| Compound | System | Theory | Remark | Fluorine binding energy with respect to interstitial F 5.1 Å into amorphous InGaZnO4 (positive = bound), Fermi level at the valence-band maximum of amorphous InGaZnO4 [eV] | Fluorine binding energy with respect to interstitial F 5.1 Å into amorphous InGaZnO4 (positive = bound), Fermi level in the middle of the amorphous InGaZnO4 band gap [eV] |
|---|---|---|---|---|---|
| V_O + F near the interface of a-SiO2 on a-InGaZnO4 | a-InGaZnO4 side of interface 2, d = 3.1 Å | r²SCAN | one site in one model; a lower structure may be missing; not checked against measurements | 1.28 | 2.32 |